First-principles data

hexagonal Sc10Ge3As3 (P-62m, no. 189) by r2SCAN meta-GGA => phonon-limited resistivity at room temperature along the most conductive direction (r2SCAN, with any spin-orbit correction) 77.19 micro-ohm cm